DFT results

crystal	space group	theory	calculated band gap [eV]
TaZr₂HfN₄	P2/m, monoclinic	HSE06 hybrid DFT	0.00